Computed values

When Cd<sub>3</sub>BeS<sub>4</sub> (I-42m, tetragonal) is calculated with r2SCAN, the rms vibrational amplitude of cadmium along a single axis at T = 298 K is 0.118 Å, the rms vibrational amplitude of beryllium along a single axis at T = 298 K is 0.105 Å and the rms vibrational amplitude of sulfur along a single axis at T = 298 K is 0.100 Å.